DFT results

r²SCAN gives the (010) surface plane of Au<sub>4</sub>Pb<sub>3</sub> in Cmcm, No. 63 a work function of 4.01 eV.

r²SCAN predicts that the (151) surface plane of ZrIr in Cmcm, No. 63 has a work function of 3.98 eV.

r²SCAN predicts that the (0001) surface plane of ε-Co<sub>3</sub>N has a work function of 5.21 eV.

r²SCAN gives the (010) surface plane of Ho<sub>6</sub>BeS<sub>5</sub> in C2/m, No. 12 a work function of 2.62 eV.

r²SCAN predicts that the (100) surface plane of Hf<sub>2</sub>O in Pnnm, No. 58 has a work function of 4.34 eV.

r²SCAN predicts that the (111) surface plane of Sr<sub>2</sub>Au<sub>3</sub>As in Fmmm, No. 69 has a work function of 3.59 eV.

r²SCAN gives the (103) surface plane of NaAu<sub>4</sub>In<sub>2</sub> in I4/mmm, No. 139 a work function of 4.08 eV.

r²SCAN gives the (30-31) surface of Hf3Sn in P63/mmc a work function of 4.05 eV.

r²SCAN predicts that the (201) surface of BaSrMo2O6 in P4/mmm has a work function of 2.48 eV.

r²SCAN predicts that the (010) surface plane of Y<sub>2</sub>CdPb<sub>3</sub> in Cmmm, No. 65 has a work function of 3.48 eV.

r²SCAN gives the (041) surface plane of Er<sub>2</sub>NiSn<sub>6</sub> in Cmmm, No. 65 (spin-paired calculation) a work function of 4.01 eV.

r²SCAN gives the (112) surface plane of Zr<sub>2</sub>PtSi<sub>2</sub> in C2/m, No. 12 a work function of 4.48 eV.

r²SCAN gives the (112) surface of YPt2Zn4 in I4/mmm a work function of 3.81 eV.

r²SCAN gives the (130) surface plane of BaMg<sub>5</sub>Al<sub>2</sub> in Immm, No. 71 a work function of 3.43 eV.

r²SCAN gives the (101) surface of ScNiGe in Pnma (no spin) a work function of 3.47 eV.

r²SCAN predicts that the (105) surface plane of TbFe2Ge2 in I4/mmm, no. 139 has a work function of 3.80 eV.

r²SCAN predicts that the (102) surface plane of Ti<sub>2</sub>Pt in I4/mmm, No. 139 has a work function of 3.79 eV.

r²SCAN+rVV10 gives the (101) surface plane of orthorhombic NiGe (spin-paired calculation) a work function of 5.00 eV.

r²SCAN predicts that the (201) surface plane of Nb<sub>2</sub>C in Pnma, No. 62 has a work function of 3.84 eV.

r²SCAN gives the (111) surface plane of Ta<sub>4</sub>NbB<sub>6</sub> in Cmmm, No. 65 a work function of 4.32 eV.

r²SCAN predicts that the (130) surface plane of Ti<sub>3</sub>GaC in Cmcm, No. 63 has a work function of 4.09 eV.

r²SCAN gives the (331) surface plane of La<sub>2</sub>Rh<sub>6</sub>B in Fm-3m, No. 225 a work function of 3.62 eV.

GGA-PBEsol predicts that the (001) surface plane of FeB-type HfB has a work function of 3.51 eV.

r²SCAN gives the (001) surface plane of InZr<sub>2</sub>S<sub>4</sub> in P2/m, No. 10 a work function of 3.89 eV.